Calculated properties

rhombohedral Mg4Be3S6Se (space group R3m)
functional: SevenNet-0 (machine-learned potential)
lowest zone-center optical phonon frequency (negative if imaginary): 35.35 1/cm

PbZnSe2 (space group P4/mmm)
functional: PBEsol
lowest zone-center optical phonon frequency (negative if imaginary): -94.23 1/cm

tetragonal ZrFeBC (space group P4/nmm)
functional: MACE-MPA-0 (machine-learned potential)
remark: not the ground state
lowest zone-center optical phonon frequency (negative if imaginary): 102.8 1/cm

orthorhombic MgGeS3 (space group Pnma)
functional: MACE-MPA-0 (machine-learned potential)
lowest zone-center optical phonon frequency (negative if imaginary): -79.10 1/cm

hexagonal Mo4CrAlN2 (space group P-6m2)
functional: MACE-MPA-0 (machine-learned potential)
remark: doubtful: it relaxed to a cell whose proportions differ from the given one's by over 8%
lowest zone-center optical phonon frequency (negative if imaginary): -93.78 1/cm

tetragonal Sr2Ni3ZnGa4 (space group P-4m2)
functional: PET-OMat-S (machine-learned potential)
lowest zone-center optical phonon frequency (negative if imaginary): 41.07 1/cm

tetragonal Ba2TaTiO6 (space group P4/mmm)
functional: MACE-MPA-0 (machine-learned potential)
lowest zone-center optical phonon frequency (negative if imaginary): 96.77 1/cm

orthorhombic B5N4As (space group Imm2)
functional: PET-MAD-S 1.6 (machine-learned potential)
lowest zone-center optical phonon frequency (negative if imaginary): 241.5 1/cm

C30H32N2O2 (space group P-1), at 3 GPa
functional: rVV10
remark: doubtful: the cell isn't fully relaxed
lowest zone-center optical phonon frequency (negative if imaginary): 65.53 1/cm

HfCo8 (space group I4/mmm)
functional: MACE-MPA-0 (machine-learned potential)
lowest zone-center optical phonon frequency (negative if imaginary): 102.2 1/cm

rhombohedral InGa6As7 (space group R3m)
functional: MACE-MPA-0 (machine-learned potential)
lowest zone-center optical phonon frequency (negative if imaginary): 28.63 1/cm

Ga2Al2N3Sb (space group R3m)
functional: PBEsol
lowest zone-center optical phonon frequency (negative if imaginary): 33.41 1/cm

cubic Sc3FeSn (space group Pm-3m)
functional: PET-OMat-S (machine-learned potential)
lowest zone-center optical phonon frequency (negative if imaginary): 60.74 1/cm

tetragonal Ti3Ni2Zn (space group P4/mmm)
functional: PET-OMat-S (machine-learned potential)
lowest zone-center optical phonon frequency (negative if imaginary): 95.56 1/cm

tetragonal Hf2VSi2 (space group P4/mbm)
functional: PET-OMat-S (machine-learned potential)
lowest zone-center optical phonon frequency (negative if imaginary): 72.20 1/cm

tetragonal Cr6AlSi (space group P4/mmm)
functional: PET-OMat-S (machine-learned potential)
lowest zone-center optical phonon frequency (negative if imaginary): 166.5 1/cm

cubic perovskite CsPbCl3
functional: r2SCAN
lowest zone-center optical phonon frequency (negative if imaginary): 14.32 1/cm

rhombohedral CaPO3 (space group R-3)
functional: SevenNet-l3i5+D3(BJ) (machine-learned potential)
lowest zone-center optical phonon frequency (negative if imaginary): -395.9 1/cm

monoclinic Pb2Sn3HgTe6 (space group C2/m)
functional: PET-MAD-S 1.6 (machine-learned potential)
lowest zone-center optical phonon frequency (negative if imaginary): 22.69 1/cm

orthorhombic TaW5Mo (space group Fmm2)
functional: EAM (force field)
lowest zone-center optical phonon frequency (negative if imaginary): 50.78 1/cm

trigonal Cd3Zn3S2Te4 (space group P3m1)
functional: Stillinger-Weber (force field)
lowest zone-center optical phonon frequency (negative if imaginary): 30.63 1/cm

trigonal CaYLi2Sn2 (space group P-3m1)
functional: PBEsol
lowest zone-center optical phonon frequency (negative if imaginary): 90.01 1/cm

tetragonal CaTaNbCo3 (space group I4/mmm)
functional: PET-OMat-S (machine-learned potential)
lowest zone-center optical phonon frequency (negative if imaginary): 68.10 1/cm

trigonal MgCu2Zn3Si2 (space group P3m1)
functional: PET-OMat-S (machine-learned potential)
lowest zone-center optical phonon frequency (negative if imaginary): 60.38 1/cm